According to r2SCAN+rVV10, the reaction O-H* + O-Zr(C5H5)(NMe2)2* → (O)2Zr(C5H5)(NMe2)* + HNMe2 (later ligand exchange; following O-H* + ZrCp(NMe2)3 → O-Zr(C5H5)(NMe2)2* + HNMe2; the grafted Zr is bonded to two O of the surface) on amorphous InGaZnO<sub>4</sub> with 6.9×10¹⁴ OH/cm² (1.16 nm² cell) (remark: one patch of a glass that a learned potential made) has a zero-point correction to the activation barrier of -0.11 eV.
According to r2SCAN+rVV10, the reaction O-Zr(NMe2)3* → O-ZrH(NMe2)2* + MeN=CH2 (β-hydride elimination; following O-H* + Zr(NMe2)4 → O-Zr(NMe2)3* + HNMe2; the grafted Zr is bonded to one O and one OH of the surface) on α-cristobalite SiO2(101) with 4.9 single silanols per nm² (1.63 nm² cell) has a zero-point correction to the activation barrier of -0.12 eV and a zero-point correction to the reaction energy (to the separated products) of -0.19 eV.
At the r2SCAN+rVV10 level, the ligand transfer F* + NbCl5 → Cl* + NbFCl4, which hands Cl to the added Al atom (originally bonded to 5 F) on defective α-AlF<sub>3</sub>(01-12) surface with one AlF<sub>3</sub> added as an ad-unit (1.92 nm² cell) shows a zero-point correction to the activation barrier (from the adsorbed state) of -0.02 eV, a zero-point correction to the transition-state energy (relative to the separated reactants) of 0.00 eV, a zero-point correction to the adsorption energy before reaction of 0.03 eV and a zero-point correction to the reaction energy (from the separated reactants to the separated products) of -0.01 eV.
According to r2SCAN+rVV10, the etch step (*Si)2(*SiH)SiH + MeOH(g) → (*Si)2(*SiH)Si(OCH3) + H2(g) (MeOH replacing H) on H-terminated Si(100)-(2×1), one H per dimer atom (1.18 nm² cell) has a zero-point correction to the activation barrier (from the adsorbed state) of -0.11 eV, a zero-point correction to the transition-state energy (relative to the separated reactants) of -0.08 eV, a zero-point correction to the adsorption energy before reaction of 0.03 eV and a zero-point correction to the reaction energy (from the separated reactants to the separated products) of -0.18 eV.
According to r2SCAN+rVV10, the reaction Si2H6(g) → Si2H5* + H* (dissociative adsorption) at the two atoms of one dimer (bare Si and bare Si) on clean Si(001)-2×1, with one C atom in the nearest like top site that isn't bonded to the site (2.36 nm² cell) has a zero-point correction to the activation barrier (from the adsorbed state) of -0.01 eV, a zero-point correction to the transition-state energy (relative to the separated reactants) of 0.01 eV, a zero-point correction to the adsorption energy before reaction of 0.02 eV and a zero-point correction to the reaction energy (from the separated reactants to the product) of 0.04 eV.
According to r2SCAN+rVV10, the etch step *IrBr + *Br → IrBr2(g) (the Ir is an adatom, and takes Br from the terrace) on Br-covered Ir(111) (1.0 Br atoms per nm² on the terrace) (1.02 nm² cell) (remark: the saddle may be that of another motion) has a zero-point correction to the activation barrier of -0.01 eV.
At the r2SCAN+rVV10 level, the etch step *Hf + *OH + HF(g) + HF(g) → *Hf-F + HF(g) + H2O(g) (HF turning OH into H2O, with a second HF as the proton's relay) on hydroxylated (-111) surface of monoclinic HfO<sub>2</sub>, with 2.3 terminal OH, 2.3 bridging OH and 2.3 H<sub>2</sub>O per nm² (1.31 nm² cell) (remark: the saddle covers only a later part of the step) shows a zero-point correction to the activation barrier (from the start of the path) of 0.00 eV and a zero-point correction to the transition-state energy (relative to the separated reactants) of 0.18 eV.
At the r2SCAN+rVV10 level, the reaction GeH4(g) → GeH3* + H* (dissociative adsorption) at the two atoms of one dimer (bare Ge and bare Ge) on clean Si(001)-2×1 (2.36 nm² cell) shows a zero-point correction to the activation barrier (from the adsorbed state) of -0.05 eV, a zero-point correction to the transition-state energy (relative to the separated reactants) of -0.02 eV, a zero-point correction to the adsorption energy before reaction of 0.03 eV and a zero-point correction to the reaction energy (from the separated reactants to the product) of 0.04 eV.
According to r2SCAN+rVV10, the reaction RuCp2 → Ru(C5H5)* + C5H5* (dissociative adsorption) on bare Pt(111) facet (1.07 nm² cell) (remark: its electronic state is in doubt; the saddle covers only a later part of the step) has a zero-point correction to the activation barrier (from the start of the path) of -0.04 eV and a zero-point correction to the transition-state energy (relative to the separated reactants) of -0.09 eV.
According to r2SCAN+rVV10, the reaction Si2H6(g) → Si2H5* + H* (dissociative adsorption; Si2H5 goes to the Ge atom and H to the Sn atom) at the two atoms of one dimer (bare Ge and bare Sn) on otherwise H-covered Ge(001)-2×1 (2.56 nm² cell) has a zero-point correction to the activation barrier (from the adsorbed state) of -0.07 eV, a zero-point correction to the transition-state energy (relative to the separated reactants) of -0.05 eV, a zero-point correction to the adsorption energy before reaction of 0.02 eV and a zero-point correction to the reaction energy (from the separated reactants to the product) of 0.01 eV.
According to r2SCAN+rVV10, the reaction N-AlCl2* + NH3 → N-AlCl(NH2)* + HCl (co-reactant's ligand exchange; following N-H* + AlCl3 → N-AlCl2* + HCl; the grafted Al is bonded to one N and two NH2 of the surface) on AlN(10-10) with adsorbed NH<sub>2</sub> (one per top Al) and H (one per top N) (0.93 nm² cell) has a zero-point correction to the activation barrier (from the adsorbed state) of 0.03 eV, a zero-point correction to the transition-state energy (relative to the separated reactants) of 0.13 eV, a zero-point correction to the adsorption energy before reaction of 0.09 eV and a zero-point correction to the reaction energy (from the separated reactants to the separated products) of -0.07 eV.
According to r2SCAN+rVV10, the etch step *MoO + *F → MoOF(g) (the Mo is an adatom, and takes F from the terrace) on F-covered Mo(110) (3.6 F atoms per nm² on the terrace) (1.12 nm² cell) has a zero-point correction to the activation barrier of -0.01 eV.
At the r2SCAN+rVV10 level, the reaction N-H* + ZrCp(NMe2)3 → N-Zr(C5H5)(NMe2)2* + HNMe2 (first ligand exchange) on β-Si3N4(0001) with 6.0 NH2 and 6.0 NH per nm² (1.50 nm² cell) shows a zero-point correction to the activation barrier (from the adsorbed state) of -0.10 eV, a zero-point correction to the transition-state energy (relative to the separated reactants) of -0.07 eV, a zero-point correction to the adsorption energy before reaction of 0.03 eV and a zero-point correction to the reaction energy (from the separated reactants to the separated products) of 0.00 eV.
At the r2SCAN+rVV10 level, the reaction Mg(C5H5)2(g) → MgC5H5* + C5H5* (dissociative adsorption; MgC5H5 goes to the Ga atom and C5H5 to the N atom) at two bonded surface atoms (bare Ga and bare N) on clean GaN(11-20) (1.14 nm² cell) (remark: crowded by its periodic images; the saddle covers only a later part of the step; the saddle covers only part of the step) shows a zero-point correction to the activation barrier (from the start of the path) of 0.00 eV and a zero-point correction to the transition-state energy (relative to the separated reactants) of -0.01 eV.
According to r2SCAN+rVV10, the etch step (*Ge)2(*GeH)GeH + HBr(g) → (*Ge)2GeHBr + *GeH2 (HBr breaking the Ge-Ge dimer bond) on Ge(100)-(2×1):H with one H per dimer atom (1.28 nm² cell) has a zero-point correction to the activation barrier (from the adsorbed state) of -0.05 eV, a zero-point correction to the transition-state energy (relative to the separated reactants) of -0.03 eV, a zero-point correction to the adsorption energy before reaction of 0.02 eV and a zero-point correction to the reaction energy (from the separated reactants to the product) of 0.06 eV.
According to r2SCAN+rVV10, the reaction PH2C(CH3)3(g) → PHC(CH3)3* + H* (dissociative adsorption; PHC(CH3)3 goes to the In atom and H to the P atom) at two bonded surface atoms (bare In and bare P) on clean (110) surface of InP (1.47 nm² cell) has a zero-point correction to the activation barrier (from the adsorbed state) of -0.12 eV, a zero-point correction to the transition-state energy (relative to the separated reactants) of -0.10 eV, a zero-point correction to the adsorption energy before reaction of 0.02 eV and a zero-point correction to the reaction energy (from the separated reactants to the product) of -0.01 eV.